Calculated properties

## bare (111) surface of Cu2O, ordered monolayer of the carboxylic acid C7H5F9O2 (R-COOH → RCOO* + H*, R = 1H,1H,2H,2H-perfluorohexyl, H* on a surface anion), 1-molecule cell, 1.61 molecules/nm²
optB88-vdW on rev-vdW-DF2 geometries results
remark: this kind of calculation missed its lab check; such changes were mostly too negative; a non-stoichiometric surface may be more stable; includes a rearrangement of the surface
change in work function on coating (the step in the vacuum level, with no band bending): -0.57 eV

## AlH(CH3)2* dissociation to Al(CH3)2* and H* on the Al/Sc-terminated Al3Sc(111) surface at a preadsorbed Al coverage of 16.4 nm⁻², periodic surface cell of 1.16 square nanometres
harmonic transition-state theory on rev-vdW-DF2 results
remark: this method missed its lab check on clean surfaces' barriers; the barrier may be too high, as the path starts above the reactants' lowest state; counts from the reactant's rearranged layer
log10 of the reaction probability per collision from the gas (300 °C): 0.0

## Si (elemental silicon) (Fd-3m, cubic), antimony on a silicon site at a coherent twin boundary (CTB) on (111), charge state +1
r2SCAN (VASP) results
Bader charge of Sb (on the site nearest the fault plane): -0.4 e
shortest Sb-Si distance (on the site nearest the fault plane): 2.562 Å
displacement of Sb off its site (on the site nearest the fault plane): 0.01 Å
Bader charge of Sb (far from the fault): -0.4 e
shortest Sb-Si distance (far from the fault): 2.559 Å
displacement of Sb off its site (far from the fault): 0.00 Å

## gas-phase reaction GeH2Me2 → GeH2Me + Me
ωB97M-V//PBE0-D3(BJ) results
bond dissociation enthalpy at 298 K: 329.4 kJ/mol
Gibbs energy of reaction at 298 K and 1 bar: 280 kJ/mol
Gibbs energy of reaction at 500 K and 1 bar: 246 kJ/mol
Gibbs energy of reaction at 700 K and 1 bar: 213 kJ/mol

## α-cristobalite SiO2(101) with a single-silanol density of 4.9 × 10^14 cm⁻², etch step (*CH2)2(*O)SiF + HCl(g) → (*CH2)(*O)SiClF + *CH3 (HCl breaking the Si-C back bond; CH2 in place of two of the site's O neighbours), in-plane supercell area: 1.63 nm2
HSE06-D3(BJ)//r2SCAN+rVV10 results
remark: not checked against measurements
adsorption energy before reaction (negative if bound): -0.51 eV
reaction energy (from the separated reactants to the product): 0.01 eV
reaction energy (from the separated reactants to the product, at the best site found): -0.19 eV

## single Na adatom on a free-standing pristine 1H-NbS2 monolayer, activated state for permeation through the membrane
rev-vdW-DF2 results
distance from the sheet's mid-plane: 0.75 Å
Bader charge of Na: 0.79 e
Hirshfeld moment of Na: 0.00 μB
net spin moment: 0 μB
shortest Na-S distance: 2.43 Å
shortest Na-Nb distance: 2.83 Å

## amorphous-phase InGaZnO4, Ga atom (bonded to 4 O; 3.93 Å from the defect) at interstitial H (charge -1; as a hydroxyl; nearest metals Ga at 2.4 Å, Zn at 2.7 Å, In at 2.7 Å, Ga at 2.9 Å and Ga at 3.0 Å)
DFT-r2SCAN results
remark: such values missed their lab check; a learned potential made the glass; metals trap two of the electrons, and in HSE06 such forms are almost never as stable as charge +1; includes a lasting rearrangement of the glass
quadrupole coupling C_Q of ⁷¹Ga: 16.0 MHz
field-gradient asymmetry η: 0.57

## antipolar orthorhombic (Pbca) HfO2 doped with 6.25 cat.% Ce, film constrained in plane to the (111) net of the polar phase, biaxially strained by -1%, own lowest-energy orientation, alloy modeled by one Hf30Ce2O64 SQS
DFT-PBEsol results
remark: not checked against measurements
theoretical band gap (counting any defect levels): 2.3 eV

## a-In–Ga–Zn–O with cation ratio In:Ga:Zn = 1:1:4, O atom (bonded to 2 In and 1 Ga; 3.45 Å from the defect) at interstitial H (charge +1; as a hydroxyl; nearest metals Zn at 2.3 Å, Zn at 2.5 Å, Zn at 2.5 Å, In at 2.6 Å and Ga at 2.7 Å)
DFT-r2SCAN results
remark: not checked against measurements; a learned potential made the glass; without the cell's charged background, about 0.2 eV higher per unit of positive charge; with the core hole its sign may differ
initial-state O 1s binding-energy shift (relative to its element's mean in the defect-free film): -0.30 eV
initial-state O 1s binding-energy shift (relative to the same atom without the defect): 0.04 eV

## wurtzite zinc monoxide (P63mc, hexagonal), N(O)-H(i) pair, charge +1, spin 1/2, about Cs symmetry, nucleus: H with 1 N at 1.03 Å, part of the defect, 1.03 Å from the atom with the most spin
r2SCAN on HSE06 geometries results
isotropic ¹H hyperfine coupling a: -41.8 MHz
axial ¹H hyperfine coupling b (A∥ = a + 2b): 21.8 MHz
net spin on the atom (in its Voronoi cell): 0.038 electrons

## TiF3 (Pm-3m)
RPBE//rev-vdW-DF2 results
remark: not checked against measurements; open d shells are described poorly without a U
harmonic enthalpy of formation at 298 K (from solid Ti and F2 gas at 1 bar): -3.236 eV/atom

## an isolated pair of neutral Ne and Ru atoms, lowest electronic state found, head-on collision, by centre-of-mass energy
scalar-relativistic CCSD(T) results
remark: not checked against measurements
distance of closest approach (at 1 eV): 2.064 Å
distance of closest approach (at 3 eV): 1.767 Å
distance of closest approach (at 10 eV): 1.450 Å
distance of closest approach (at 30 eV): 1.192 Å
distance of closest approach (at 100 eV): 0.915 Å
distance of closest approach (at 300 eV): 0.682 Å